Calculated properties

compound & symmetry & method & net moment with spins free to turn [μB per formula unit] \\
\hline
MnPdAs & P-62m & r2SCAN, by a search for non-collinear orders & 4.07 \\